DFT results

| crystal | case | method | remark | thermochemical threshold energy at 0 K [eV] |
|---|---|---|---|---|
| gas-phase dissociative ionization e⁻ + RhCp(CO)(N2) → Rh(CO)(N2) + Cp⁺ + 2 e⁻ | - | r2SCAN-D4//ωB97X-D3(BJ) | not checked against measurements | 11.55 |
| fragmentation of gaseous Bi(SH)2 into Bi(SH) and SH⁻ upon electron capture | - | CCSD(T)//ωB97X-D3(BJ) | not checked against measurements | -0.36 |
| dissociative electron ionisation of isolated BH2(CO) (products: BH2, CO⁺, 2 e⁻) | - | CCSD(T)//ωB97X-D3(BJ) | not checked against measurements | 16.09 |
| dipolar dissociation (DD) of an isolated SiCl2(OSiH3) molecule by electron impact to give SiCl2⁻ and isomerized SiH3O⁺ | - | PBE0-D3(BJ)//ωB97X-D3(BJ) | not checked against measurements | 8.77 |
| gas-phase dissociative ionization e⁻ + Rh(allyl)(CO) → Rh(CO)⁺ + allyl + 2 e⁻ | - | PBE0-D3(BJ)//ωB97X-D3(BJ) | not checked against measurements | 10.60 |
| gas-phase dissociative ionization e⁻ + TaEtCl4 → TaCl4⁺ + C2H5 + 2 e⁻ | - | r2SCAN-D4//ωB97X-D3(BJ) | not checked against measurements | 9.14 |
| the gas-phase dissociative electron attachment e⁻ + In(Me-amd) → In⁻ + Me-amd | Me-amd: N,N'-dimethylacetamidinato | CCSD(T)//ωB97X-D3(BJ) | not checked against measurements; an atom's spin-orbit lowering may be too small | 3.00 |
| dissociative electron ionisation of isolated IrF3(OH) (products: IrF3, OH⁺, 2 e⁻) | - | PBE0-D3(BJ)//ωB97X-D3(BJ) | not checked against measurements | 16.22 |
| the gas-phase ion-pair formation e⁻ + C5F12 → n-C4F9⁻ + CF3⁺ + e⁻ | parent molecule: perfluoropentane | PBE0-D3(BJ)//ωB97X-D3(BJ) | not checked against measurements | 10.83 |
| reaction AsFBr2(g) + e⁻ → AsBr2⁺(g) + F⁻(g) + e⁻ | - | CCSD(T)//ωB97X-D3(BJ) | not checked against measurements | 9.48 |
| gas-phase ion-pair formation e⁻ + Si(NEt2)(OMe)3 → Si(OMe)3⁻ + NEt2⁺ (rearranged) + e⁻ | - | B2GP-PLYP-D3(BJ)//ωB97X-D3(BJ) | not checked against measurements | 8.11 |
| dissociative electron attachment to gas-phase SnCl4(py) yielding Cl⁻ and SnCl3(py) | py: pyridine | B2GP-PLYP-D3(BJ)//ωB97X-D3(BJ) | not checked against measurements | -0.20 |
| gas-phase dissociative ionization e⁻ + Rh(hfac) → Rh⁺ + hfac + 2 e⁻ | hfac: hexafluoroacetylacetonato | PBE0-D3(BJ)//ωB97X-D3(BJ) | not checked against measurements; a ground state's spin is unsure; an atom's spin-orbit lowering may be too small | 11.17 |
| dissociation of an isolated GaCl2Br molecule into GaClBr and Cl⁻ upon capture of a free electron | - | B2GP-PLYP-D3(BJ)//ωB97X-D3(BJ) | not checked against measurements | 0.54 |
| gas-phase ion-pair formation e⁻ + Hdmamp → (CH3)2NCHC(CH3)2OH⁺ + H⁻ + e⁻ | parent molecule: 1-dimethylamino-2-methyl-2-propanol | PBE0-D3(BJ)//ωB97X-D3(BJ) | not checked against measurements | 8.37 |
| the gas-phase dissociative ionization e⁻ + VOCl3 → VOCl2 + Cl⁺ + 2 e⁻ | - | r2SCAN-D4//ωB97X-D3(BJ) | not checked against measurements | 16.71 |
| the gas-phase dissociative ionization e⁻ + P(NMe2)3 → P(NMe2)2 + NMe2⁺ + 2 e⁻ | - | r2SCAN-D4//ωB97X-D3(BJ) | not checked against measurements; a ground state's spin is unsure; the ion is taken intact, though it has a lower isomer | 11.21 |
| the gas-phase dissociative electron attachment e⁻ + TaCl4(OEt) → TaCl4 + OEt⁻ | - | r2SCAN-D4//ωB97X-D3(BJ) | not checked against measurements | 2.53 |
| the gas-phase dissociative electron attachment e⁻ + Rh(PH3) → Rh⁻ + PH3 | - | CCSD(T)//ωB97X-D3(BJ) | not checked against measurements; an atom's spin-orbit lowering may be too small | 0.70 |
| gas-phase electron-impact dissociative ionization Mo(C6H6) + e⁻ → Mo⁺ + C6H6 + 2e⁻ | - | r2SCAN-D4//ωB97X-D3(BJ) | not checked against measurements | 8.17 |
| dissociation of an isolated ZrClBr3 molecule into ZrClBr2 and Br⁻ upon capture of a free electron | - | PBE0-D3(BJ)//ωB97X-D3(BJ) | not checked against measurements | 0.94 |
| the gas-phase dissociative electron attachment e⁻ + Hf(SiMe3)Cl3 → Hf(SiMe3)Cl2 + Cl⁻ | - | r2SCAN-D4//ωB97X-D3(BJ) | not checked against measurements | 1.99 |
| reaction C6F14(g) + e⁻ → CF3CF2CF2CF2CF2CF2⁻(g) + F(g) | parent molecule: perfluorohexane | r2SCAN-D4//ωB97X-D3(BJ) | not checked against measurements | 3.25 |
| gas-phase ion-pair formation e⁻ + Si(iPr)Cl3 → Si(iPr)Cl2⁺ + Cl⁻ + e⁻ | - | PBE0-D3(BJ)//ωB97X-D3(BJ) | not checked against measurements | 8.31 |
| electron-impact ion-pair formation from gas-phase Ni(OH)2 yielding Ni(OH)⁺ and OH⁻ | - | PBE0-D3(BJ)//ωB97X-D3(BJ) | not checked against measurements | 10.76 |
| gas-phase ion-pair formation e⁻ + InCl2(OSiMe3) → InCl(OSiMe3)⁺ + Cl⁻ + e⁻ | - | ωB97M-V//ωB97X-D3(BJ) | not checked against measurements | 7.63 |
| gas-phase dissociative ionization e⁻ + MeN=CH2 → CH3NCH + H⁺ + 2 e⁻ | parent molecule: N-methylmethanimine | PBE0-D3(BJ)//ωB97X-D3(BJ) | - | 17.61 |
| reaction InH(OH)2(g) + e⁻ → In(OH)2⁺(g) + H⁻(g) + e⁻ | - | B2GP-PLYP-D3(BJ)//ωB97X-D3(BJ) | not checked against measurements | 10.00 |
| gas-phase dissociative electron attachment e⁻ + AlMe2(CH2Ph) → AlMe(CH2Ph)⁻ + CH3 | - | ωB97M-V//ωB97X-D3(BJ) | not checked against measurements | 2.39 |
| dissociation of an isolated (CF3)2CHOH molecule into CF3CH(O)CF3 and H⁻ upon capture of a free electron | parent molecule: hexafluoroisopropanol | CCSD(T)//ωB97X-D3(BJ) | not checked against measurements | 3.99 |
| gas-phase dissociative ionization e⁻ + MgCl(SMe) → Mg(SMe) + Cl⁺ + 2 e⁻ | - | CCSD(T)//ωB97X-D3(BJ) | not checked against measurements | 17.68 |
| gas-phase dissociative electron attachment e⁻ + BMe2(OSiH3) → BMe(OSiH3) + CH3⁻ | - | B2GP-PLYP-D3(BJ)//ωB97X-D3(BJ) | not checked against measurements | 4.30 |